First-principles data

1. YHfPd4Al2 [P-6m2]: PBEsol + spin-orbit coupling (1/ρ)(dρ/dT) at room temperature 0.36 % per K, ρ(77 K) 3.5 μΩ·cm, 300 K resistivity of a 8 nm line along the most conductive of the three axes 26 μΩ·cm, current-weighted MFP at room temperature 6.3 nm, Drude relaxation time at room temperature 11 fs, electronic thermal conductivity from the Wiedemann–Franz law at room temperature 36 W/mK
2. LuPtIn [P-62m]: DFT (r2SCAN) (1/ρ)(dρ/dT) at room temperature 0.34 % per K, ρ(77 K) 7.3 μΩ·cm, 300 K resistivity of a 8 nm line along the most conductive of the three axes 25 μΩ·cm, current-weighted MFP at room temperature 5.2 nm, Drude relaxation time at room temperature 8.0 fs, electronic thermal conductivity from the Wiedemann–Franz law at room temperature 21 W/mK